Calculated properties

formula; space group; theory; result
RbBeI3; C2/m; r2SCAN+rVV10; "hole mass (at 18° from a) 0.74 m_e; hole mass (along b) 2.4 m_e; hole mass (at 18° from the normal to the ab plane) 8.2 m_e"
monoclinic Na7Ga2P5; P21/m, monoclinic; r2SCAN; "mean Bader basin volume (Na) 9.9 Å³; mean Bader basin volume (Ga) 15.7 Å³; mean Bader basin volume (P) 36.5 Å³"
Zr6MnSn2; P-62m; r2SCAN; formation energy -0.38 eV per atom
monoclinic BaAg2SnF8; P2/m, monoclinic; r2SCAN; "mean Bader charge (Ag) 0.80 e; mean Bader charge (Ba) 1.73 e; mean Bader charge (Sn) 2.82 e; mean Bader charge (F) -0.77 e"